According to HSE06 with spin–orbit coupling, holes in K2ZnBr4 (space group P21/m) has a max. power factor/τ (T = 300 K) of 9.9 ×10¹⁰ W/(m K² s), a max. power factor/τ (T = 600 K) of 22 ×10¹⁰ W/(m K² s) and a max. power factor/τ (T = 900 K) of 27 ×10¹⁰ W/(m K² s).
According to DFT (r2SCAN), monoclinic Zr3O3N2 (space group No. 8) has a max. thickness-shear k² of 0.3 %, a largest thin-film piezoelectric coefficient e_31,f of 0.26 C m⁻² and an energy-harvesting figure of merit FOM_max of 0.37 GPa.